{"formula": "Cd₄SeTe₃", "sg": "Cm", "xc": "SevenNet-l3i5 (machine-learned potential)", "energy relative to the Pm phase [meV atom⁻¹]": 1.07}
{"formula": "CuAu-ordered AlGaN₂", "xc": "PW91", "remark": "doubtful: it includes the strain energy of another functional's geometry", "energy relative to the Pm phase [meV atom⁻¹]": 9.28}
{"formula": "CGe", "sg": "P6̄m2", "xc": "AM05", "remark": "doubtful: it includes the strain energy of another functional's geometry", "energy relative to the Pm phase [meV atom⁻¹]": 812.7}
{"formula": "CoRu", "sg": "Pm3̄m", "xc": "SevenNet-l3i5 (machine-learned potential)", "energy relative to the Pm phase [meV atom⁻¹]": -15.90}
{"formula": "2H-GeSi", "xc": "GFN1-xTB (tight binding)", "energy relative to the Pm phase [meV atom⁻¹]": 26.53}
{"formula": "K₂NbO₆Ta", "sg": "P4/mmm", "xc": "PBEsol", "energy relative to the Pm phase [meV atom⁻¹]": 1.60}
{"formula": "CoRh", "sg": "R3̄m", "xc": "r2SCAN", "remark": "doubtful: it includes the strain energy of another functional's geometry", "energy relative to the Pm phase [meV atom⁻¹]": -4.03}
{"formula": "CdZnS2", "sg": "P-4m2", "xc": "TPSS", "remark": "doubtful: it includes the strain energy of another functional's geometry", "energy relative to the Pm phase [meV atom⁻¹]": -10.89}